Na5O6Tc in C2/m, monoclinic
functional: r2SCAN
mean Bader charge (Na): 0.87 e
mean Bader charge (Tc): 2.72 e
mean Bader charge (O): -1.18 e

O18ThU8 in P-1, triclinic
functional: r2SCAN+U
mean Bader charge (Th): 2.77 e
mean Bader charge (U): 2.63 e
mean Bader charge (O): -1.32 e